First-principles data

r2SCAN+rVV10 gives a surface Ti atom (bonded to 7 Si, and to O of the adsorbate; 0.1 Å below the adsorbate-free surface's top heavy atom) beside reacted NO (split into N (on Si and Ti) and O (on Si and Ti)) on pristine (001) facet of C54-type TiSi2 (at a coverage of 0.64/nm²) (remark: the thin slab distorts; the surface is metastable, as it has a lower form; other products may be lower) a smallest bond length d(Ti–Si) of 2.51 angstrom, a Ti-Si bond length (max) of 2.82 angstrom and a r(Ti_surf–O_ads) of 2.19 angstrom.